YTeH in P-6m2, [0001] axis strained uniaxially by -2.4% by SevenNet-0+D3(BJ) (machine-learned potential) → strain energy 4.272 meV per atom, uniaxial tensile stress (negative in compression) -3.030 GPa
rhombohedral barium titanate in R3m, [11-20] axis strained uniaxially by +0.5% by vdW-DF3-opt2 → strain energy 0.139 meV per atom, uniaxial tensile stress (negative in compression) 0.745 GPa
nitrogen in C2/c, +2% [001] uniaxial strain, lateral dimensions fixed by rev-vdW-DF2 → strain energy -0.207 meV per atom, uniaxial tensile stress (negative in compression) 0.153 GPa
copper zinc silicon sulfide in Pmn21, +2.25% [001] uniaxial strain, lateral dimensions fixed by r²SCAN → strain energy 4.818 meV per atom, uniaxial tensile stress (negative in compression) 3.767 GPa
Mg2HgZnTe4 in Pmm2, +1.6% biaxial strain parallel to (100), zero out-of-plane strain by PBEsol → strain energy 4.641 meV per atom, mean in-plane normal stress in the tension-positive convention 1.397 GPa
Au3Cu in Pm-3m, -2% biaxial strain in the (110) plane by LDA → strain energy 6.993 meV per atom, mean in-plane normal stress in the tension-positive convention -3.596 GPa
HfZrMn4 in F-43m, +1% [110] uniaxial strain, lateral dimensions fixed by HSE06 (remark: doubtful) → strain energy 1.040 meV per atom, uniaxial tensile stress (negative in compression) 1.758 GPa
CsYSnCl6 in P312, -2.25% biaxial strain in the (0001) plane by mBEEF → strain energy 3.994 meV per atom, mean in-plane normal stress in the tension-positive convention -0.673 GPa
Cd2Ge2AsP3 in C2, [100] axis strained uniaxially by -1% by r²SCAN+rVV10 → strain energy 0.549 meV per atom, uniaxial tensile stress (negative in compression) -0.762 GPa
rocksalt titanium nitride, under biaxial strain of -2.4% in the (111) plane by MEAM (force field) → strain energy 20.12 meV per atom, mean in-plane normal stress in the tension-positive convention -14.97 GPa
TlSiS3 in P-31m, +1.5% biaxial strain parallel to (0001), zero out-of-plane strain by r²SCAN+D4 → strain energy 4.019 meV per atom, mean in-plane normal stress in the tension-positive convention 1.912 GPa
Th2N2Se in P-3m1, [1-100] axis strained uniaxially by -1% by r²SCAN → strain energy 0.940 meV per atom, uniaxial tensile stress (negative in compression) -1.476 GPa
CsNa2BiBr6 in R3, -2.4% biaxial strain in the (0001) plane by WC → strain energy 2.898 meV per atom, mean in-plane normal stress in the tension-positive convention -0.581 GPa
AgGaCl3Br in P1, [100] axis strained uniaxially by -2% by PBEsol → strain energy 0.163 meV per atom, uniaxial tensile stress (negative in compression) -0.088 GPa
orthorhombic BaSi2 in Pnma, -0.8% biaxial strain in the (010) plane by MACE-MPA-0 (machine-learned potential) → strain energy 0.792 meV per atom, mean in-plane normal stress in the tension-positive convention -0.555 GPa
Ta3Nb4 in I4/mmm, under biaxial strain of +0.75% in the (110) plane by PET-OMat-S (machine-learned potential) → strain energy 0.351 meV per atom, mean in-plane normal stress in the tension-positive convention 0.514 GPa
Ga4AlP4As in Imm2, under biaxial strain of -1.6% in the (010) plane by MACE-MPA-0 (machine-learned potential) → strain energy 5.523 meV per atom, mean in-plane normal stress in the tension-positive convention -2.608 GPa
Ba2SrO3 in Immm, [010] axis strained uniaxially by +1.5% by PBEsol → strain energy 1.516 meV per atom, uniaxial tensile stress (negative in compression) 1.631 GPa
MgZn2S2Se in I-4m2, +2.25% shear, axes [110] and [001] by r²SCAN → strain energy 1.275 meV per atom, τ 0.861 GPa
wurtzite aluminum phosphide in P63mc, under biaxial strain of -1.6% in the (0001) plane by r²SCAN → strain energy 6.934 meV per atom, mean in-plane normal stress in the tension-positive convention -3.466 GPa
CsHF in C2/m, [100] axis strained uniaxially by +1.5% by vdW-DF3-opt1 → strain energy 0.565 meV per atom, uniaxial tensile stress (negative in compression) 0.591 GPa
tetragonal germanium dioxide, [001] axis strained uniaxially by +1.6% by SevenNet-l3i5 (machine-learned potential) → strain energy 2.799 meV per atom, uniaxial tensile stress (negative in compression) 5.704 GPa
SrOs2O6 in P-31m, under biaxial strain of +0.5% in the (0001) plane by SevenNet-l3i5 (machine-learned potential) → strain energy 0.529 meV per atom, mean in-plane normal stress in the tension-positive convention 1.195 GPa
MgZn2SSe2 in I-4m2, +3% biaxial strain parallel to (100), zero out-of-plane strain by r²SCAN → strain energy 17.42 meV per atom, mean in-plane normal stress in the tension-positive convention 3.956 GPa